First-principles data

Calculations on a substrate-free Hf0.5Zr0.5O2 film 6 cation layers thick, cut parallel to the (100) plane of the monoclinic P21/c crystal (Hf and Zr in alternate planes, with 1 H2O taken up on each face per 27 Å² cell) with r2SCAN+rVV10 (remark: not checked against measurements) yield a surface stress along the 5.21 Å cell edge (tensile positive) of 0.92 N/m, an in-plane surface stress normal to the 5.21 Å lattice vector (positive = tensile) of -0.10 N/m and an absolute in-plane shear surface stress parallel to the 5.21 Å cell edge of 0.03 N/m.

With r2SCAN+rVV10, we obtain for a vacuum-separated HfO2 (201) slab containing 7 cation planes and constructed from the antipolar orthorhombic structure (space group Pbca) (indexed on a 10.0 × 5.2 × 5.0 Å cell, bare) (remark: not checked against measurements) a surface stress along the 5.21 Å cell edge (tensile positive) of -1.24 N/m, an in-plane surface stress normal to the 5.21 Å lattice vector (positive = tensile) of 7.97 N/m and an absolute in-plane shear surface stress parallel to the 5.21 Å cell edge of 0.54 N/m.